Ba2MnHfSe5 (Cmc21), at 300 K
functional: r2SCAN+rVV10
median free path (heat carriers): 21 nm
median speed (heat carriers): 1.6 km/s
median lifetime (heat carriers): 12 ps

Tl2Zr3OF12 (R-3m)
functional: DFT (r2SCAN)
strongest Raman line: 498 cm-1
strongest Raman line percent of area: 13
strongest Raman line efficiency: 24 ×10⁻⁹ per cm per sr
total Raman efficiency: 190 ×10⁻⁹ per cm per sr
mean electronic permittivity: 2.96